Calculated properties

We ran r2SCAN meta-GGA on Ti₂Cr₂C₃ (101̄7) in R3̄m (ISPIN = 1) and found that its specific surface energy is 1.61 J/m². We ran HSE06 hybrid DFT on SnSeS in P2₁/c and found that its computed Eg (direct) is 2.25 eV. When stannite Cu₂ZnGeS₄ is calculated with r2SCANh, the enthalpy of formation is -0.60 eV/atom. We ran r2SCAN+rVV10 on ScCuGe in P6̄2m and found that its shear modulus is 78 GPa and its Young's modulus E is 191 GPa.